Simulation summary

Task: estimate the HSE06 result for a Hf substitutional on Ta in TaWGe (P31m, No. 157) (1 in every 9 substituted).
Answer: substitution energy -0.48 eV

Task: estimate the r²SCAN+rVV10 result for a Li substitutional on Si in Hf5Si3 (P63/mcm, No. 193) (1 in every 12 substituted) (remark: doubtful: it includes the strain energy of another functional's geometry).
Answer: substitution energy 3.39 eV

Task: estimate the PBEsol result for an Ag substitutional on Au (site 4 of 4) in Ca3Au8Si3 (P-1, No. 2) (1 in every 16 substituted).
Answer: substitution energy 0.23 eV

Q: What does AM05 give for an Al substitutional on Zn in ordered Zn2Sn0.5Ge0.5O4 (I-4m2, No. 119) (1 in every 8 substituted) (remark: doubtful: it includes the strain energy of another functional's geometry)?
A: The substitution energy is -2.95 eV.